Calculated properties

Formula	Space group	System	Theory	Remark	Ionization potential (IP) [eV]
NaReO4	I41/a	(001) surface, 5.8 Å film	r2SCAN	-	8.38
NiGeO3	R-3	(11-20) surface, 4.9 Å film	HSE03	-	7.64
Zn₂TlCsSb₂(112̄0) surface	P3̄m1, trigonal	thickness t = 6.8 Å	vdW-DF3-opt1	-	3.70
AgAlS2	Pna21	(100) surface, 6.6 Å film	HSE06	-	6.24
AgBi2O3F	P21/m	(010) surface, 3.5 Å film	r²SCAN+D4	-	5.01
Mg₂GeSiO₆(010) surface	P2₁/c, monoclinic	thickness t = 10.1 Å	r2SCAN	-	6.59
CuMgAs(112̄0) surface	P3m1, trigonal	thickness t = 4.1 Å	PBEsol	-	4.71
Mn₂CdBr₆	P3̄1m, trigonal	2D form, 2L	HISS	-	7.89
V₃Mg₂O₈(100) surface	C2/m, monoclinic	thickness t = 14.6 Å	r2SCAN	-	3.36
CdAg₂SiS₂Se₂(110) surface	Fmm2, orthorhombic	thickness t = 14.1 Å	HSE06	-	6.39
LiCN₄H₂O	-	silicon incorporated on the carbon sublattice in a sheet, substitution level 1/4	PBEsol	doubtful: the cell isn't fully relaxed	5.31
lanthanum diselenide(100) surface	Immm, orthorhombic	thickness t = 8.6 Å	TASK	-	4.74
MgRb₂Cl₂Br₂(100) surface	I4/mmm, tetragonal	thickness t = 12.5 Å	TASK	-	6.03
Pt₃TeS₄Se	-	2D form	r²SCAN+SOC	doubtful	5.55
BaLaCuS3	P21/m	(010) surface, 8.1 Å film	BEEF-vdW	-	4.51
ordered ZnSe₀.₅Te₀.₅(110) surface	I4̄2d, tetragonal	thickness t = 6.2 Å	SOGGA	-	5.39
MgZn2F6	P-31m	(10-10) surface, 17.7 Å film	vdW-DF3-opt2	-	8.10
KNaCdSnS4	I-4	(100) surface, 10.5 Å film	r²SCAN+rVV10	-	6.38
monoclinic yttria(001) surface	-	thickness t = 22.5 Å	r2SCAN	-	2.55
wolframite-type scandium niobate(010) surface	-	thickness t = 11.3 Å	HSE06	-	8.04
PdBaO₃(100) surface	C2/m, monoclinic	thickness t = 14.6 Å	r²SCAN+rVV10	-	4.02
orthorhombic barium vanadium sulfide(110) surface	-	thickness t = 5.7 Å	HSE06	doubtful	4.35
HgK₂Cl₄(010) surface	C2/m, monoclinic	thickness t = 4.2 Å	r2SCAN	-	7.28
half-Heusler RuVSb(110) surface	F4̄3m, cubic	thickness t = 10.6 Å	r²SCAN+rVV10	-	4.48
ordered Rb₂Se₀.₅Te₀.₅(112̄0) surface	R3̄m, rhombohedral	thickness t = 11.6 Å	TM	-	3.44
Cd3Zn2Se2Te3	R3m	(11-20) surface, 6.5 Å film	HSE06	-	5.89
Bi2O2ClBr	-	sheet, under -2% of biaxial strain in its plane	PBEsol	doubtful	7.12
InAg₂ScO₄(112̄0) surface	P3̄m1, trigonal	thickness t = 8.1 Å	TM	-	4.90
SnZrBr6	R-3	(11-20) surface, 17.1 Å film	r²SCAN+D3(BJ)-ATM	-	6.81
Sn₂ZrSe₆	R3̄, rhombohedral	2D form, 3L	BEEF-vdW	-	6.35
SbTeBr	P3m1, trigonal	2D form, thickness 1 layer	N12	doubtful	6.13
PbClI(100) surface	P4/nmm, tetragonal	thickness t = 14.2 Å	WC	-	6.35